DFT results

SOGGA11 run on Co3Cu3Al8 (P-1), neutral vacant Co site (13-fold site), 28-site supercell (remark: doubtful: the average over energy may be far from the value at the Fermi level itself, and can even change the other way) finished: electronic DOS in a window of about ±0.4 eV centered on the Fermi energy = 0.377 states/eV per atom
TM run on Ta4W3Ir (Pmmm), substitutional Hf impurity at the Ta site (next to 8 W), 6.25% Hf doping finished: electronic DOS in a window of about ±0.4 eV centered on the Fermi energy = 0.549 states/eV per atom
rev-vdW-DF2 run on Sc5Si2Bi (Fmmm) finished: electronic DOS in a window of about ±0.4 eV centered on the Fermi energy = 1.175 states/eV per atom
LDA run on CaLa4Te5 (I4/m), substitutional I impurity at the Te site (next to 1 Ca and 5 La), 1 out of 15 finished: electronic DOS in a window of about ±0.4 eV centered on the Fermi energy = 0.541 states/eV per atom
GGA-PBEsol run on L12 Fe3Pt, substitutional Pd impurity at the Pt site, 1 out of 8 finished: electronic DOS in a window of about ±0.4 eV centered on the Fermi energy = 1.229 states/eV per atom, spin polarization P close to the Fermi level = -28.58 %, net spin magnetization integrated over the cell = 65.08 μB, largest on-site spin moment = 2.651 μB
N12 run on AuAg (P-3m1) (remark: doubtful) finished: electronic DOS in a window of about ±0.4 eV centered on the Fermi energy = 0.331 states/eV per atom
r²SCAN run on Pd2CuSn (P4/mmm) finished: electronic DOS in a window of about ±0.4 eV centered on the Fermi energy = 0.387 states/eV per atom
GGA-PBEsol run on WP2 (Cmc21) finished: electronic DOS in a window of about ±0.4 eV centered on the Fermi energy = 0.181 states/eV per atom
BEEF-vdW run on Ti3NbC2N2 (R3m), P substituting for C (next to 6 Ti), 1 in 8 finished: electronic DOS in a window of about ±0.4 eV centered on the Fermi energy = 0.386 states/eV per atom
LDA run on Mn2IrRh2PtGa2 (P-4m2) finished: electronic DOS in a window of about ±0.4 eV centered on the Fermi energy = 0.462 states/eV per atom, spin polarization P close to the Fermi level = 27.88 %, largest on-site spin moment = 3.465 μB
r²SCAN+rVV10 run on Ag2CuSbTe4 (I-42m), Zn substituting for Cu, 1 in 5 finished: electronic DOS in a window of about ±0.4 eV centered on the Fermi energy = 0.387 states/eV per atom
SOGGA run on Y3Ni2AuIn3 (P31m), substitutional La impurity at the Y site, 1 out of 9 finished: electronic DOS in a window of about ±0.4 eV centered on the Fermi energy = 0.613 states/eV per atom
HSE run on CaCuPtGe2 (I-4m2), neutral vacant Ca site, 25-site supercell finished: electronic DOS in a window of about ±0.4 eV centered on the Fermi energy = 0.369 states/eV per atom
GGA-PBEsol run on FeGa (R-3m), substitutional Ge impurity at the Ga site (site 1 of 3), 1 out of 13 finished: electronic DOS in a window of about ±0.4 eV centered on the Fermi energy = 0.765 states/eV per atom, spin polarization P close to the Fermi level = -32.93 %, net spin magnetization integrated over the cell = 22.52 μB, largest on-site spin moment = 2.044 μB
r²SCAN+SOC run on TaNbMoCr (F-43m), substitutional Ag impurity at the Mo site, 1 out of 8 finished: electronic DOS in a window of about ±0.4 eV centered on the Fermi energy = 0.852 states/eV per atom
HSEsol run on NiCu5Al4 (Cm) finished: electronic DOS in a window of about ±0.4 eV centered on the Fermi energy = 0.252 states/eV per atom
GGA-PBEsol run on FePd6In (P4/mmm) finished: electronic DOS in a window of about ±0.4 eV centered on the Fermi energy = 0.793 states/eV per atom, spin polarization P close to the Fermi level = -15.03 %, largest on-site spin moment = 3.295 μB
r²SCAN run on Ti2W3N5 (P-6m2), neutral vacant N site (site 3 of 3), 40-site supercell finished: electronic DOS in a window of about ±0.4 eV centered on the Fermi energy = 0.329 states/eV per atom
r²SCAN+SOC run on Cu4Si (I4/m) finished: electronic DOS in a window of about ±0.4 eV centered on the Fermi energy = 0.243 states/eV per atom
GGA-PBEsol run on La2Ir4Sn3Sb (C222), substitutional Gd impurity at the La site, 1 out of 6 finished: electronic DOS in a window of about ±0.4 eV centered on the Fermi energy = 0.596 states/eV per atom, spin polarization P close to the Fermi level = -15.44 %, net spin magnetization integrated over the cell = 7.033 μB, largest on-site spin moment = 6.986 μB
r²SCAN-L run on Ba2ZrCrO6 (I4/mmm) finished: electronic DOS in a window of about ±0.4 eV centered on the Fermi energy = 0.327 states/eV per atom, spin polarization P close to the Fermi level = 99.78 %, largest on-site spin moment = 1.978 μB
r²SCAN+SOC run on MgZrPd (P31m) finished: electronic DOS in a window of about ±0.4 eV centered on the Fermi energy = 0.791 states/eV per atom
GGA-PBEsol run on CaY3Si8 (P-4m2) finished: electronic DOS in a window of about ±0.4 eV centered on the Fermi energy = 0.388 states/eV per atom
GGA-PBEsol run on PdAu (Pmma), neutral antisite Pd on the Au sublattice, 32-site supercell finished: electronic DOS in a window of about ±0.4 eV centered on the Fermi energy = 1.036 states/eV per atom
LAK run on ZrCo5NiSi6 (Cmm2) (remark: doubtful: the run may have ended in a false, metastable or unconverged electronic or spin state) finished: electronic DOS in a window of about ±0.4 eV centered on the Fermi energy = 0.580 states/eV per atom, spin polarization P close to the Fermi level = -19.77 %, largest on-site spin moment = 1.310 μB
GGA-PBEsol run on Ca2Ag2Al5Ga (Amm2) finished: electronic DOS in a window of about ±0.4 eV centered on the Fermi energy = 0.347 states/eV per atom, energy relative to the composition-weighted average of CaAgGa3 and CaAgAl3 in their I4mm forms = -22.34 meV per atom
r²SCAN+D3(BJ) run on VHf3TaS10 (P3m1), neutral Hf interstitial, 45-site supercell finished: electronic DOS in a window of about ±0.4 eV centered on the Fermi energy = 0.392 states/eV per atom, spin polarization P close to the Fermi level = 33.18 %, largest on-site spin moment = 1.393 μB
LDA run on ScPt5Sb (P4/mmm) (remark: doubtful: the average over energy may be far from the value at the Fermi level itself, and can even change the other way) finished: electronic DOS in a window of about ±0.4 eV centered on the Fermi energy = 0.260 states/eV per atom
GGA-PBEsol run on Pt2Al (I4/mmm) finished: electronic DOS in a window of about ±0.4 eV centered on the Fermi energy = 0.360 states/eV per atom
r²SCAN run on LiSnS2 (R-3m), neutral vacant Li site, 28-site supercell finished: electronic DOS in a window of about ±0.4 eV centered on the Fermi energy = 0.344 states/eV per atom
HSE03 run on Ta3WS7Se (Cm), substitutional I impurity at the S site (site 6 of 7), 1 out of 21 finished: electronic DOS in a window of about ±0.4 eV centered on the Fermi energy = 0.432 states/eV per atom
GGA-PBEsol run on La2Zn3GaGe4 (C222) finished: electronic DOS in a window of about ±0.4 eV centered on the Fermi energy = 0.347 states/eV per atom